a mean-field microkinetic model on r2SCAN+rVV10//rev-vdW-DF2 (worse than guessing on published processes) predicts that thermal ALD of Mo on Mo(110) from Mo(PhEt)2, then HCOOH (doses: 10 Pa for 2 s then 100 Pa for 10 s, with 5 s purges, PhEt: ethylbenzene) (remark: this model missed its lab check; the model has no sink for the precursor's carbon, so any that stays limits growth; saturation is unsure, as dense layers rebuild the surface; self-limited growth, with solid MoO2 favoured) has a net Mo growth per cycle (400 °C) of 1.1 atoms/nm².